Computed values

At the MS-B86bl level, B4CCl6O (space group R3m) (pressure: 1.5 GPa) (remark: doubtful) shows a hole effective mass m_h* harmonically averaged over directions of 7.207 m₀.

According to PBEsol+D3(BJ), CsF6KTe (space group P312) (remark: doubtful) has a hole effective mass m_h* harmonically averaged over directions of 3.864 m₀.

At the vdW-DF-cx level, Li3NaS2Se2Zr (space group Cmm2) (remark: doubtful) shows a hole effective mass m_h* harmonically averaged over directions of 1.792 m₀.

According to DFT-r2SCAN, Ga2S2Te (space group I41md) ((110)-plane biaxial strain: -1%) (remark: doubtful) has a hole effective mass m_h* harmonically averaged over directions of 1.512 m₀.

According to DFT (LDA), Mg2N3Ta (space group C2/c) (-0.75% strain applied along the [010] axis) has a hole effective mass m_h* harmonically averaged over directions of 0.599 m₀.

According to DFT-r2SCAN, KLiWO4 (space group I-4) (remark: doubtful) has a hole effective mass m_h* harmonically averaged over directions of 5.526 m₀.

At the DFT-r2SCAN level, NaLiMgZrSe4 (space group P2/m) (-1% uniaxial strain along [100]) shows a hole effective mass m_h* harmonically averaged over directions of 0.479 m₀, an E(ε) − E(0) of 0.580 meV/atom and a uniaxial stress (+ tensile, − compressive) of -0.861 GPa.

According to TASK, AuLiO4Sr2 (space group P4/mmm) ((001)-plane biaxial strain: -2%) has a hole effective mass m_h* harmonically averaged over directions of 1.305 m₀.